DFT results

[r²SCAN] Y2BiO2 (yttrium bismuth oxide) (I4/mmm, tetragonal): bulk modulus = 76 GPa
[rev-vdW-DF2] LiH2I (P21/m, monoclinic): bulk modulus = 8 GPa
[SevenNet-l3i5 (machine-learned potential)] intermetallic Co4Ag3 (R-3m, rhombohedral): bulk modulus = 154 GPa
[PET-OMat-S (machine-learned potential)] Hf4AuIn3 (I4/mmm): bulk modulus = 105 GPa
[r²SCAN] Pb3MgO (lead magnesium oxide) (Pm-3m, cubic): bulk modulus = 54 GPa
[GGA-PBEsol] intermetallic Mg2Cu (Fm-3m, cubic): bulk modulus = 49 GPa
[vdW-DF] LiAgSO4 (I-4): bulk modulus = 42 GPa
[PET-MAD-S 1.6 (machine-learned potential)] GeSi5C6 (P-4m2, tetragonal): bulk modulus = 202 GPa